Calculated properties

At the r2SCAN meta-GGA level, BiS$_2$V (P$\bar{1}$) shows a magnetic moment of 0.00 μB per atom. At the r2SCAN+rVV10 level, Ba6Sb2PSe (P21/c) shows a magnetic moment of 0.10 μB per atom. According to r2SCAN+rVV10, Cs2PuI5Cl (I4mm) has a magnetic moment of 0.44 μB per atom. According to r2SCAN+U, CaCu2GaF8 (C2/m) has a magnetic moment of 0.08 μB per atom. According to r2SCAN meta-GGA, La6PaO12 (R-3) has a magnetic moment of 0.05 μB per atom. At the r2SCAN meta-GGA level, CoNb$_2$Zr (P2$_1$/m) shows a magnetic moment of 0.00 μB per atom. At the r2SCAN+U+rVV10 level, K2LiVBr6 (C2/m) shows a magnetic moment of 0.00 μB per atom. At the r2SCAN+rVV10 level, Ac$_2$PaS$_6$Tl$_2$ (C2/m) shows a magnetic moment of 0.09 μB per atom.